Simulation summary

crystal  symmetry  case  functional  remark  result
half-monolayer (2×1) phase of O in triply coordinated sites on Mo(110)  -  N atom (in C6H18HfN3; bonded to 2 C and Hf, and to Mo of the surface) of reacted Hf(NMe2)4 (split into C6H18HfN3 (on Mo and O) and C2H6N (on Mo)), 0.89 nm⁻² coverage  r²SCAN on r²SCAN+rVV10 geometries  other products may be lower  Bader charge of N (ground state) -1.27 e; Bader charge of N (with the core hole, counting its charge) -1.20 e; adsorbate's gain of Bader electrons with the core hole (which overstates the charge transfer) 0.51
(110) surface of tungsten carrying 3.5 Br per nm² on the terrace  -  etch step *WBr3 + *Br → WBr4(g) (the W is an adatom, and takes Br from the terrace), periodic surface cell, 1.13 nm² in area  RPBE//r²SCAN+rVV10  not checked against measurements; the initial surface has a lower form; the products lie above the transition state; the saddle covers only part of the step; the saddle may be that of another motion  activation barrier 0.12 eV
CoCp(CO)2 adsorbed on Si-terminated CoSi2(111)  -  -  rev-vdW-DF2  this method missed its lab check on binding energies  harmonic free energy of adsorption at 10 Pa (200 °C) 0.12 eV; harmonic free energy of adsorption at 10 Pa (300 °C) 0.41 eV; harmonic free energy of adsorption at 10 Pa (400 °C) 0.69 eV
interstitial H in amorphous InGaZnO4  -  168-atom sample no. 3  DD-PBE0 + transition-state theory with r²SCAN prefactors  a learned potential made the glass; the activation energy is too high, to judge by measurements  activation energy of the defect's diffusivity (charge +1, 100 to 400 °C) 1.59 eV; log10 of the diffusivity's Arrhenius prefactor in cm²/s (charge +1, 100 to 400 °C) -1.3
beta-Si3N4  P63/m  interstitial Rh, net spin 1 μB at charge -2 and 0 μB at charge -3  r²SCAN  one charge is never the lowest (negative U); the same atoms are lower as another defect; this method missed its lab check  transition level above valence band (-2/-3) 3.76 eV; transition level below conduction band (-2/-3) 1.22 eV
gaseous GeCl  -  -  ωB97X-D3(BJ)  -  dipole moment 1.72 D
gaseous (CH3)2NNH  -  -  ωB97M-V//ωB97X-D3(BJ)  not checked against measurements  adiabatic ionization energy 6.52 eV
an isolated pair of neutral O and Mo atoms  -  lowest electronic state found, the interaction energy over the bare nuclei's repulsion  scalar-relativistic r²SCAN  not checked against measurements  screening function (0.45 Å apart) 0.0858; screening function (0.5 Å apart) 0.0709; screening function (0.6 Å apart) 0.0479; screening function (0.7 Å apart) 0.0309; screening function (0.8 Å apart) 0.0194; screening function (0.9 Å apart) 0.0120